| Compound | Theory | Remark | Segregation energy relative to the most stable site in bulk Al (negative = favourable) [eV] |
|---|---|---|---|
| germanium grain-boundary diffusion along the CSL Σ5 (210)[001] symmetric tilt boundary in face-centred cubic aluminum | RPBE | the same calculation in r2SCAN missed its lab check | -0.29 |